Computed values

r²SCAN gives Ru13Ti8Ge7 in #160 (remark: the magnetic order is undecided) a net magnetic moment μ of 0.1 Bohr magnetons per atom.